{"formula": "BaSc2(SeO3)4", "sg": "P-1", "case": "p-type carriers", "xc": "r2SCAN + spin-orbit coupling", "(S²σ/τ)_max at T = 300 K [×10¹⁰ W/(m K² s)]": 8.1, "(S²σ/τ)_max at T = 600 K [×10¹⁰ W/(m K² s)]": 12, "(S²σ/τ)_max at T = 900 K [×10¹⁰ W/(m K² s)]": 13}
{"formula": "SrAg2GeSeS3", "sg": "P1", "case": "conduction electrons", "xc": "HSE06 + spin-orbit coupling", "(S²σ/τ)_max at T = 300 K [×10¹⁰ W/(m K² s)]": 3.1, "(S²σ/τ)_max at T = 600 K [×10¹⁰ W/(m K² s)]": 14, "(S²σ/τ)_max at T = 900 K [×10¹⁰ W/(m K² s)]": 29}